According to LAK, VWO5 (space group Pmn21) (-2.4% biaxial strain in the (001) plane) has a magnetic moment per atom of 0.13 Bohr magnetons per atom.
According to MACE-MPA-0 (machine-learned potential), SnGe4Te5 (space group I4/mmm) has an E_form of -0.13 eV/atom.
At the DFT (LDA) level, Mg3Sb2 (space group P-3m1) ((0001) plane strained biaxially by -2.25%) (remark: without LO-TO splitting) shows a highest-frequency Γ mode without LO–TO splitting of 263 cm^-1.
According to DFT (PBEsol), MoCr2O9 (space group Cmmm) has a N(E) within ~0.4 eV of E_F of 0.321 states/eV per atom.
At the hybrid DFT (HSE06) level, ScAlN2 (space group P4/mmm) (-1.2% biaxial strain in the (100) plane) shows a calculated E_g^dir of 1.715 eV.
At the DFT (PBE) level, rock-salt VC (space group Fm-3m) shows a B_0 of 307 GPa.
At the MACE-MPA-0 (machine-learned potential) level, Cu2InAlS4 (space group P-3m1) shows a single-crystal elastic constant C44 of 3.87 GPa and a polycrystalline Poisson's ratio ν (Hill average) of 0.388.
According to DFT (PBE), Nb2HfCN2 (space group Imm2) (+1.2% uniaxial deformation along [010]) has a N(E) within ~0.2 eV of E_F of 0.322 states/eV per atom.